Simulation summary

Co(0001) with a single adatom, reaction Co(CO)3* → Co(CO)3(g) at the added Co atom (originally bonded to 3 Co), 1.31 nm² surface cell
functional: RPBE//r2SCAN+rVV10
remark: not checked against measurements; a state may be metastable
desorption energy of the etch product: 1.64 eV

a-InGaZnO4 at a low density of 5.24 g/cm³, O atom (bonded to 2 In and 1 Ga; 2.74 Å from the defect) at an O vacancy (charge +2; the missing O was bonded to 2 In and 1 Ga; nearest metals In at 2.4 Å, Ga at 2.5 Å, In at 2.6 Å, Ga at 3.2 Å and In at 3.4 Å)
functional: HSE06 on r2SCAN geometries
remark: such values missed their lab check; a learned potential made the glass
quadrupole coupling C_Q of ¹⁷O: 4.61 MHz

cleavage of the Ge–Si bond by aqueous F⁻ in the GeH(SiH3)(OH)-SiH3 cluster model of SiGe, explicit solvation by 3 extra waters, 1 molar etchant, direct channel, not via an adduct
functional: ωB97M-V/SMD//B3LYP-D4
remark: this method missed its lab check; ωB97M-V's barriers for Ge and SiGe are far above those from measured etch rates
Gibbs energy barrier at 25 °C (largest rise from the reactants or any minimum reached first): 136.8 kJ/mol
log10 of the Eyring rate per bond in s⁻¹ (25 °C, 1 mol/L of etchant): -11.2
log10 of the second-order Eyring rate constant per bond in L mol⁻¹ s⁻¹ (25 °C, dilute limit): -11.2

(101) surface of α-cristobalite SiO2 with a single-silanol density of 4.9 nm⁻², C atom (in C12H15HfS; bonded to H, 2 C and Hf; one of 8 alike) of the adsorbed product of the step O-Hf(MeCp)2(OMe)* + H2S → O-Hf(MeCp)2(SH)* + MeOH (earlier: Hf(MeCp)2Me(OMe) binds at O-H and loses Me as CH4), adsorbate coverage of 0.61 per nm²
functional: HSE06 ΔSCF on r2SCAN+rVV10 geometries
remark: not checked against measurements; the product may have lower forms
core-level C 1s binding-energy shift (relative to C bonded to H, 2 C and Hf in gaseous Hf(MeCp)2Me(OMe), 1.42, 1.42 and 2.50 Å from its heavy neighbours): 0.44 eV

a-In–Ga–Zn–O with cation ratio In:Ga:Zn = 1:1:2, Zn atom (bonded to 3 O and 1 H; to 4 O without the defect; 1.82 Å from the defect) at an O vacancy holding one H (charge +1; as H on metal; the missing O was bonded to 1 In, 1 Ga and 2 Zn; nearest metals In at 2.0 Å, Zn at 2.3 Å, Zn at 2.4 Å, Ga at 2.7 Å and Zn at 3.5 Å)
functional: r²SCAN
remark: not checked against measurements; a learned potential made the glass; includes a lasting rearrangement of the glass; without the cell's charged background, about 0.2 eV higher per unit of positive charge; with the core hole its sign may differ
initial-state Zn 1s binding-energy shift (relative to its element's mean in the defect-free film): 0.85 eV
initial-state Zn 1s binding-energy shift (relative to the same atom without the defect): 0.69 eV

amorphous In-Ga-Zn oxide (In:Ga:Zn = 3:1:2), O atom (bonded to 3 In and 1 Zn; 3.93 Å from the defect) at an O vacancy holding one H (charge +1; as H on metal; the missing O was bonded to 4 In; nearest metals In at 2.1 Å, In at 2.3 Å, In at 2.3 Å, In at 2.5 Å and Ga at 3.5 Å)
functional: LAK on r2SCAN geometries
remark: such values missed their lab check; a learned potential made the glass
quadrupole coupling C_Q of ¹⁷O: -2.96 MHz

amorphous Al2O3 with 7.2 OH per nm², reaction O-H* + MoO2Cl2 → O-MoO2Cl* + HCl at a full inhibitor layer of phenol (bound by phenol + OH* → C6H5O* + H2O; 3.6 per nm²), less one molecule per cell,, 1.11 nm² cell, gas at 10 Pa
functional: transition-state theory on optB88-vdW//r2SCAN+rVV10
remark: not checked against measurements; one patch of a glass that a learned potential made; the slab has a lower form; with estimated vibrations
log10 of the net rate per site in s⁻¹, ignoring competing reactions (250 °C): 1.3
log10 of the net rate per site in s⁻¹, ignoring competing reactions (400 °C): 0.8
log10 of the net rate per site in s⁻¹, ignoring competing reactions (550 °C): 0.5

Al (Fm-3m), Ti on Al's site at the intrinsic stacking fault on (111)
functional: r2SCAN (VASP)
remark: this method missed its lab check; the reference site may not be converged
change in the fault energy per 1% of sites (estimated for a dilute random solution): -7.3 mJ/m²

gas-phase dissociative ionization e⁻ + GaMe3(C2H4) → GaMe2(C2H4) + CH3⁺ + 2 e⁻
functional: B2GP-PLYP-D3(BJ)//ωB97X-D3(BJ)
remark: not checked against measurements
thermochemical threshold energy at 0 K: 12.47 eV

Hf0.5Zr0.5O2 (Pca2₁), film orientation (011), biaxial strain +3%, alloy model: one Hf16Zr16O64 SQS, domain state: single, tensor axes: 1 = long axis, 3 = P direction from the fluorite reference
functional: r²SCAN
remark: not checked against measurements
elastic constant C11: 98 GPa
elastic constant C22: 339 GPa
elastic constant C33: 337 GPa
elastic constant C23: 91 GPa
elastic constant C13: -5 GPa
elastic constant C12: 32 GPa

a shorted capacitor of wurtzite Al0.67Sc0.33N (0001) between Hf-ended HfN(111) electrodes, 8 cation planes thick, ordered alloy with zigzag chains of the rarer cation, rock-salt HfN strained to fit the film, abrupt single-domain model
functional: TASK on r2SCAN+rVV10 geometries
remark: the same calculation in r2SCAN+rVV10 missed its lab check; a band edge is near the Fermi level in r2SCAN+rVV10, so carriers may spill into the film; includes any change in the interface's bonding
change in the electron barrier on polarization switching (pointing away from the electrode minus toward it): 0.46 eV

Cl-passivated 2×1 Si(100) surface with each dimer atom capped by a single Cl, one impact of a neutral 25 eV Ar atom, incident along the normal, aimed at a point 0.1 Å from the middle of the widest gap between the top atoms, on a line that passes 1.90 Å from Si 1.2 Å below the top and 0.15 Å from Si 2.5 Å below the top, slab at 0 K
functional: r2SCAN molecular dynamics
remark: the slab is thin for this impact; one trajectory, not a mean
greatest depth of the Ar (below the host's highest atom, negative above it): 4.14 Å

wurtzite OZn (P6_3mc, #186), N at an interstitial site (N_i), overall spin moment 0 μB when the defect charge is +3, 1 μB when it is +2
functional: HSE
remark: the same atoms are lower as another defect; one charge is never the lowest (negative U); such energies were too low in their lab check
vertical emission energy if radiative (electron capture at charge +3): 0.32 eV
vertical photoionization energy (hole release from charge +3): 2.22 eV

PhSH adsorbed on β-Si3N4(0001) with 6.0 F and 6.0 NH per nm², intact molecule, surface coverage 0.67 nm^-2
functional: r2SCAN+rVV10
remark: not checked against measurements
adsorption energy (negative if bound): -0.55 eV

AlN (0001) growth surface, 2×2, with N adatoms and H surface coverage, reaction NH2(g) + H* → NH3(g) (abstraction by a radical) at a surface N adatom, 1.00 nm² surface cell
functional: rev-vdW-DF2//r2SCAN+rVV10
remark: not checked against measurements
reaction energy (from the separated reactants to the separated products): 0.16 eV

beta-Ga2O3 (C2/m), C on O's site next to interstitial H, charge +1, on the O site with 3 Ga at 1.84 to 1.94 Å
functional: r²SCAN
Bader charge of Ga (mean over 2 atoms 3.8 Å from the defect's centre): 1.90 e
Bader charge of O (one atom 4.0 Å from the defect's centre): -1.28 e

2H-WSe2 (P63/mmc), Rh on W's site
functional: HSE
distance from the Rh atom to its nearest neighbour, Se (charge -2): 2.39 Å
displacement of the Rh atom from the lattice site (charge -2): 0.67 Å

vapor-phase conversion of RhCl(PF3)2 and Zn(C2H5)2 into Rh(C2H5)(PF3)2 and Zn(C2H5)Cl by exchange of ligands
functional: transition-state theory with Eckart tunneling on PW6B95-D3(BJ)//ωB97X-D3(BJ)
remark: not checked against measurements; overstated, as the saddle lies below the reactants
log10 of the rate constant in cm³ molecule⁻¹ s⁻¹ (100 °C, high-pressure limit): -9.6
log10 of the rate constant in cm³ molecule⁻¹ s⁻¹ (200 °C, high-pressure limit): -9.9
log10 of the rate constant in cm³ molecule⁻¹ s⁻¹ (300 °C, high-pressure limit): -10.9
log10 of the rate constant in cm³ molecule⁻¹ s⁻¹ (400 °C, high-pressure limit): -11.8

Mo(110) (clean surface), reaction Mo(NtBu)2(NMe2)2 → Mo(NtBu)(NMe2)2* + NtBu* (Mo(NtBu)2(NMe2)2 = bis(tert-butylimido)bis(dimethylamido)molybdenum) at a full inhibitor layer of ethanol (bound by EtOH → C2H5O* + ½ H2; 5.9 per nm²), 1.54 nm² supercell, gas pressure 10 Pa
functional: transition-state theory on rev-vdW-DF2//r2SCAN+rVV10
remark: not checked against measurements; a structure isn't fully relaxed; from a constrained structure, not a true saddle; the inhibitors move aside, over an unknown barrier; with estimated vibrations
log10 of the rate constant of the reaction from the adsorbed state in s⁻¹ (250 °C): -37.7

amorphous HfO2 film surface with an areal OH density of 6.7/nm², reaction O-H* + HfCp(NMe2)3 → O-Hf(C5H5)(NMe2)2* + HNMe2 (HfCp(NMe2)3 = (cyclopentadienyl)tris(dimethylamido)hafnium) at a full inhibitor layer of acetic acid (bound by AcOH + OH* → C2H3O2* + H2O; 6.7 per nm²), less one molecule per cell,, 1.19 nm² supercell, gas pressure 10 Pa
functional: transition-state theory on ωB97M-V//r2SCAN+rVV10
remark: not checked against measurements; a surface atom is drawn up, over an unknown barrier; from a constrained structure, not a true saddle; one patch of a glass that a learned potential made; the top may be a constrained point on the way into the layer; with estimated vibrations
Arrhenius activation energy of the reaction from the adsorbed state (250 °C): 2.54 eV
log10 of the rate constant of the reaction from the adsorbed state in s⁻¹ (250 °C): -16.3
log10 of the reaction probability per collision (250 °C): -27.9

one manganese atom on free-standing monolayer 1H-TaS2 with oxygen in place of one sulfur of the upper face
functional: r2SCAN+rVV10 on rev-vdW-DF2 geometries
remark: this method missed its lab check; noisy, as this method makes the sheet falsely magnetic
binding energy (at its deepest site, against the free atom, positive if bound): 3.59 eV
energy relative to the free atom (at the transition state for passing through): -0.12 eV
energy relative to an adatom on the pristine sheet (at its deepest site): -0.24 eV
energy relative to an adatom on the pristine sheet (at the transition state for passing through): 3.23 eV

interstitial C at the coincidence interface of Pnma NiSi(010) with two sheets of graphene, one solute atom per 1.13 nm², matched at 4:21 surface cells, rotated by 12.6°, graphene strained by 2.4% and 1%
functional: rev-vdW-DF2
remark: not checked against measurements; an idealized interface, with no sites tried inside the graphene
segregation energy from an interstitial site in bulk NiSi (negative if bound) (most stable site): -2.31 eV

β-CSi, Co at an interstitial site (Co_i), Δμi = 0 for all elements, relative to the elemental phases
functional: HSE
remark: a lower state may be missing; a hybrid suits this metal reservoir poorly; not checked against measurements
formation energy with Fermi level in mid gap: 4.00 eV
most stable charge with Fermi level in mid gap: 1 e
formation energy with Fermi level at valence band top (charge +2): 2.65 eV
formation energy with Fermi level at valence band top (charge +1): 2.89 eV
formation energy with Fermi level at valence band top (charge 0): 4.41 eV
formation energy with Fermi level at valence band top (charge -1): 6.39 eV

a-In–Ga–Zn–O with cation ratio In:Ga:Zn = 5:1:3, In atom (bonded to 5 O; 3.51 Å from the defect) at interstitial H (charge -1; as a hydroxyl; nearest metals In at 2.4 Å, In at 2.6 Å, In at 2.6 Å, Ga at 2.7 Å and In at 3.0 Å)
functional: r²SCAN
remark: not checked against measurements; a learned potential made the glass; the structure isn't a minimum in HSE06; it may ionize in a larger cell; metals trap two of the electrons, and in HSE06 such forms are almost never as stable as charge +1; without the cell's charged background, about 0.2 eV higher per unit of positive charge; with the core hole its sign may differ
initial-state In 1s binding-energy shift (relative to its element's mean in the defect-free film): -0.12 eV
initial-state In 1s binding-energy shift (relative to the same atom without the defect): 0.07 eV

dissociation of adsorbed cyclo[CH2CH2CH2CH2CH2] into cyclo[CH2CH2CH2CH2CH]* and H* on Ru(10-11)
functional: optB88-vdW//rev-vdW-DF2
remark: the same calculation in rev-vdW-DF2 missed its lab check
activation barrier from the adsorbed reactant: 0.61 eV
energy of the transition state relative to the gas-phase reactant: -0.14 eV

otherwise H-covered Ge(001)-2×1, reaction GeH4(g) → GeH3* + H* (dissociative adsorption) at the two atoms of one dimer (bare Ge and bare Ge), 2.56 nm² cell
functional: r2SCAN+rVV10
Ge-Ge distance at the transition state (a bond that the reaction forms): 2.97 Å
H-Ge distance at the transition state (a bond that the reaction forms): 1.68 Å
Ge-H distance at the transition state (a bond that the reaction breaks): 1.81 Å
lower bound on the transition state's imaginary frequency: 291 cm-1

A-type La2O3, substitutional Al on the La site (Al_La), charge +1, spin 1/2, about Cs symmetry, nucleus: O with 5 La at 2.67 to 2.80 Å and 4 O at 2.96 to 3.01 Å, with the most spin
functional: DD-PBE0 on HSE06 geometries
isotropic ¹⁷O hyperfine coupling a: -40.1 MHz
axial ¹⁷O hyperfine coupling b (A∥ = a + 2b): -125 MHz
quadrupole coupling eQVzz/h of ¹⁷O: -15.6 MHz
net spin on the atom (in its Voronoi cell): 0.873 electrons

amorphous In-Ga oxide (In:Ga = 1:1), O atom (bonded to 2 In and 2 Ga; to 1 In and 2 Ga without the defect; 3.51 Å from the defect) at an O vacancy holding two H (charge +2; as one H on metal and a hydroxyl; the missing O was bonded to 1 In and 2 Ga; nearest metals Ga at 1.8 Å, Ga at 1.9 Å, In at 2.4 Å, Ga at 3.4 Å and In at 3.8 Å)
functional: r²SCAN
remark: not checked against measurements; a learned potential made the glass; without the cell's charged background, about 0.2 eV higher per unit of positive charge; with the core hole its sign may differ
initial-state O 1s binding-energy shift (relative to its element's mean in the defect-free film): 0.53 eV
initial-state O 1s binding-energy shift (relative to the same atom without the defect): 0.51 eV

bare (001) surface of the monoclinic polymorph of WO3, ordered monolayer of the carboxylic acid C5H10O2 (R-COOH → RCOO* + H*, R = butyl, H* on a surface anion), coverage 3.69 molecules nm⁻², 2 per surface cell
functional: rev-vdW-DF2
remark: this kind of calculation missed its lab check; such changes were mostly too negative; protons moved, so the layer isn't quite the equation's product
change in work function on coating (the step in the vacuum level, with no band bending): -1.90 eV

Ge–Ge bond scission by aqueous HF2⁻ in GeH(GeH3)(SiH3)-GeH3 (SiGe cluster model), explicit solvation by 3 extra waters, 1 molar etchant, direct channel, not via an adduct
functional: PBE0-D3(BJ)/SMD//B3LYP-D4
remark: this method missed its lab check
Gibbs energy of the reactant complex relative to the separated reactants (25 °C): 31.0 kJ/mol
Gibbs energy of the transition state relative to the separated reactants (Ge-F forms, Ge-Ge breaks and H transfer, 25 °C): 162.1 kJ/mol
Gibbs energy of the product complex relative to the separated reactants (25 °C): 66.4 kJ/mol

gaseous WF2Cl⁺, triplet, cation of: chlorodifluorotungsten
functional: PBE0-D3(BJ)//ωB97X-D3(BJ)
remark: the singlet is spin-contaminated, so the true gap may differ much; a ground state's spin is unsure
electronic energy of the singlet relative to the triplet: 0.15 eV

gaseous W(CO)2(NH3)⁺, quartet, cation of: amminedicarbonyltungsten
functional: ωB97X-D3(BJ)
shortest W-C distance (center to ligand): 1.970 Å
longest W-C distance (center to ligand): 2.035 Å
W-N distance: 2.267 Å
C-W-C angle: 85 degrees
smallest C-W-N angle: 105 degrees
largest C-W-N angle: 170 degrees